Computed values

Within DFT-r2SCAN, an O atom (bonded to 3 In and 1 Ga; to 2 In and 1 Ga without the defect; 2.68 Å from the defect) at an O vacancy (charge 0; the missing O was bonded to 2 In and 1 Zn; nearest metals In at 1.4 Å, In at 2.1 Å, Zn at 2.2 Å, In at 3.2 Å and Zn at 3.3 Å) in In-Ga-Zn oxide (amorphous, 5:1:3 metal atomic ratio) (remark: such values missed their lab check; a learned potential made the glass) is found to have a ¹⁷O quadrupolar coupling constant C_Q of -3.33 MHz and a quadrupolar asymmetry parameter η_Q of 0.69.

Within vdW-DF2, AlMe2(OiPr) adsorbed on Ru(0001), with a quarter layer of O in hcp hollows (2×2) (coverage 0.99 per nm², intact) is found to have a shortest Al(adsorbate)-O(surface) bond length of 1.89 Å.

An O atom (bonded to 1 In, 1 Ga and 2 Zn; to 1 In, 1 Ga and 1 Zn without the defect; 3.69 Å from the defect) at an O vacancy holding one H (charge +1; as H on metal; the missing O was bonded to 1 In, 1 Ga and 2 Zn; nearest metals Zn at 1.7 Å, Zn at 1.8 Å, Ga at 2.1 Å, In at 3.0 Å and Zn at 3.2 Å) in InGaZnO4 quenched into the amorphous state at 3 K ps⁻¹ was studied in LAK on r2SCAN geometries (remark: such values missed their lab check; a learned potential made the glass; includes a lasting rearrangement of the glass), where its ¹⁷O quadrupolar coupling constant C_Q equals 1.75 MHz.

the first transition state in the aqueous cleavage of the Si-N bond of Si(OH)3-NH2 (a cluster model of silicon nitride) by acetic acid (3 further explicit waters, etchant at 1 mol/L, associative path; at this point: Si-O forms) was studied in B3LYP-D4/C-PCM, where its Si–N distance to the leaving group equals 1.822 Å, its magnitude of the imaginary frequency ν‡ equals 35 1/cm, its interatomic distance r(Si-O) for the developing bond equals 2.840 Å and its ∠(forming bond, bond to LG) equals 171 deg.

Within DFT-HSE06, an adatom of W on free-standing monolayer h-BN (remark: not checked against measurements) is found to have a neutral defect formation energy referenced to bcc W of 7.63 eV.

an isolated neutral B–Mg atom pair (lowest electronic state found, relative to the separate atoms) was studied in scalar-relativistic LDA (remark: not checked against measurements), where its interatomic potential at 2.2 Å equals -1.009 eV.

gaseous GeMeI3⁻ (doublet, anion of: triiodo(methyl)germane) was studied in ωB97X-D3(BJ), where its Hirshfeld charge on Ge equals 0.13 e, its sum of Hirshfeld atomic charges over the CH3 ligand equals -0.18 e, its minimum Hirshfeld charge on a single I atom equals -0.32 e, its highest Hirshfeld charge on any I atom equals -0.31 e, its Hirshfeld ρ_s(Ge) equals 0.31 and its Hirshfeld spin population on CH₃ equals 0.04.

Within r2SCAN+rVV10, a free-standing (111) film of 5 cation layers cut from polar orthorhombic (Pca21) Hf0.5Zr0.5O2 (polar axis c, Hf and Zr in alternate planes, with 1 H2O taken up on each face per 45 Å² cell) (remark: not checked against measurements) is found to have a ⟨d_M–O⟩ for μ_2-O at the negative polar surface of 1.99 Å, an average net Bader charge of O with 2 cation neighbors at the P− surface of -1.26 e, a ⟨d_M–O⟩ for μ_3-O at the negative polar surface of 2.13 Å, an average net Bader charge of O with 3 cation neighbors at the P− surface of -1.33 e, a ⟨d_M–O⟩ for μ_4-O at the negative polar surface of 2.19 Å and an average net Bader charge of O with 4 cation neighbors at the P− surface of -1.33 e.

Within RPBE, SiH3Cl adsorbed on bare W(110) (coverage 0.88 per nm², reacted: split into SiH3 (on W) and Cl (on W), 1 Si-Cl bond opened) (remark: the same calculation in r2SCAN+rVV10 missed its lab check; other products may be lower) is found to have a reactive adsorption energy E_ads vs. gas-phase adsorbate (more negative = stronger binding) of -2.55 eV.

When Zr3Al (Pm-3m) is measured, a = 4.37 Å (L1_2). L12 Zr3Al was studied in DFT-r2SCAN, where its cell length a equals 4.3774 Å.

The reaction OH* + aniline → NHPh* + H2O (surface group's replacement) on a-SiO2 with 4.1 OH/nm² (1.45 nm² cell) was studied in r2SCAN+rVV10 (remark: not checked against measurements; one patch of a glass that a learned potential made), where its E_ads before reaction (negative = bound) equals -1.13 eV, its reaction energy with both reactants and products at infinite separation equals 0.39 eV, its best-site reaction energy including product desorption, from separated reactants to separated products (best of the sites found) equals 0.16 eV, its reaction energy from separated reactants to adsorbed products, before desorption equals -0.11 eV and its energy cost of desorbing the gaseous product from the surface equals 0.51 eV.

the gas-phase dissociative electron attachment e⁻ + SeMe(iPr) → Se(iPr) + CH3⁻ was studied in PBE0-D3(BJ)//ωB97X-D3(BJ) (remark: not checked against measurements), where its thermochemical threshold E_th(0 K) equals 2.70 eV.

Within RPBE//rev-vdW-DF2, the reaction Al(iPr-amd)I2* → Al(iPr-amd)I* + I* on Al/Co-terminated CoAl(110) (iPr-amd: N,N'-diisopropylacetamidinate) (remark: the program warned about an electronic state) is found to have a TS energy vs. gas-phase reactant of -1.33 eV.

Within PBE0-D3(BJ)/SMD//B3LYP-D4, the aqueous cleavage of the Si-Si bond of Si(SiH3)2(OH)-SiH3 (a cluster model of silicon) by HF with H3O⁺ (3 further explicit waters, etchant at 1 mol/L, its parts already together, associative path) (remark: this method missed its lab check) is found to have a ΔG of the reactant complex vs. separated reactants (25 °C) of 21.4 kJ mol⁻¹, a free energy of activation from the separated reactants to the first transition state at 25 °C (Si–F bond formation with 3 hydrogen transfers) of 84.2 kJ mol⁻¹, a Gibbs energy of the addition intermediate at 25 °C measured from the isolated reactants of 84.8 kJ mol⁻¹ and a ΔG(TS2) vs. separated reactants (Si–Si cleavage, 2 H transfers, 25 °C) of 126.0 kJ mol⁻¹.

The reaction O-H* + Hf(NMe2)4 → O-Hf(NMe2)3* + HNMe2 (Hf(NMe2)4 = tetrakis(dimethylamido)hafnium) at a full inhibitor layer of acetic acid (bound by AcOH + OH* → C2H3O2* + H2O; 3.4 per nm²), less one molecule per cell, on OH-terminated a-WO3 (4.1 OH/nm²) as a model for tungsten native oxide (1.46 nm² cell) was studied in optB88-vdW//r2SCAN+rVV10 (remark: not checked against measurements; its electronic state is in doubt; may be too low, as electrons probably enter the slab's coarsely sampled conduction band; one patch of a glass that a learned potential made), where its reaction energy to the fully separated products, referenced to the separated reactants equals -1.54 eV.

Within r2SCAN+rVV10, a freestanding HfO2 membrane with (110) faces and 8 cation layers, derived from the polar oIII polymorph (Pca2_1) (polar axis c, with 1 × (3 O replaced by 2 N) on each face per 36 Å² cell) (remark: not checked against measurements; the k-mesh can miss a band edge) is found to have an ionisation potential averaged over the two faces of 5.42 eV, a mean of the top- and bottom-surface EAs of 1.65 eV and a calculated bandgap energy (counting any surface states) of 3.77 eV.

an isolated neutral As–Tl atom pair (lowest electronic state found, head-on collision, by centre-of-mass energy) was studied in scalar-relativistic Hartree-Fock (remark: not checked against measurements), where its closest-approach distance at 300 eV equals 0.942 Å, its closest-approach distance at 1000 eV equals 0.696 Å and its closest-approach distance at 3000 eV equals 0.510 Å.

gaseous WEtF5⁺ (doublet, cation of: ethylpentafluorotungsten) was studied in ωB97X-D3(BJ), where its Hirshfeld charge on W equals 1.10 e, its Hirshfeld fragment charge of C2H5 equals 0.37 e, its minimum Hirshfeld charge on a single F atom equals -0.10 e, its highest Hirshfeld charge on any F atom equals -0.06 e, its Hirshfeld ρ_s(W) equals 0.21 and its ethyl group Hirshfeld spin population equals 0.70.

Within LAK on r2SCAN geometries, a Zn atom (bonded to 4 O; 3.91 Å from the defect) at an O vacancy (charge +2; the missing O was bonded to 1 Ga and 2 Zn; nearest metals Zn at 2.5 Å, Zn at 2.5 Å, Ga at 2.9 Å, Ga at 3.1 Å and Ga at 3.4 Å) in amorphous oxide of Ga and Zn in the atomic ratio 1:2 (remark: such values missed their lab check; a learned potential made the glass; includes a lasting rearrangement of the glass) is found to have a ⁶⁷Zn quadrupolar coupling constant C_Q of 30.7 MHz.

Interstitial H next to interstitial H in α-Al2O3 (space group R-3c) (charge -1, spin 1/2, about C1 symmetry, nucleus: O with 4 Al at 1.86 to 1.99 Å and 1 H at 2.02 Å, 2.02 Å from the atom with the most spin) was studied in DD-PBE0 on HSE06 geometries (remark: this charge is never the stable one), where its isotropic ¹⁷O HFCC equals -40.6 MHz, its axial component of the ¹⁷O hyperfine tensor, (A∥ − A_iso)/2 equals -9.46 MHz, its ¹⁷O C_Q equals 2.26 MHz and its atomic spin population (Voronoi partitioning) equals 0.051 electrons.

One H2 molecule in amorphous Si3N4 (at one cell's lowest site, centred 2.39 Å from the nearest atom of the undisturbed glass, closest contact H to N 2.24 Å) was studied in PBE0-D3(BJ) on r2SCAN+rVV10 geometries (remark: not checked against measurements; a learned potential made the glass; for the intact gas, which may also react with the glass), where its gas insertion energy E_ins (w.r.t. the free gas, negative for binding) equals 0.21 eV.

Within LAK on r2SCAN geometries, an O atom (bonded to 1 In and 2 Ga at 1.84 to 2.34 Å) in In-Ga-Zn oxide (amorphous, 4:2:3 metal atomic ratio) (defect-free, quenched sample 5) (remark: such values missed their lab check; a learned potential made the glass) is found to have a ¹⁷O quadrupolar coupling constant C_Q of 5.02 MHz.

Within PBE0-D3(BJ), the gas-phase reaction CdF → Cd + F is found to have a reactant Cd-F distance to the leaving group of 1.993 Å, a total bond order to the leaving ligand (Wiberg-Mayer analysis) of 0.38, an inverse compliance constant of the breaking bond of 250 N/m, a QTAIM charge of the leaving ligand in the reactant of -0.71 e and a non-ZPE-corrected dissociation energy to fragments in their unrelaxed geometries of 248 kJ mol⁻¹.

dissociative electron ionisation of an isolated NiS molecule into Ni⁺, neutral S and 2 outgoing electrons was studied in ωB97M-V//ωB97X-D3(BJ) (remark: not checked against measurements), where its thermochemical threshold E_th(0 K) equals 10.83 eV.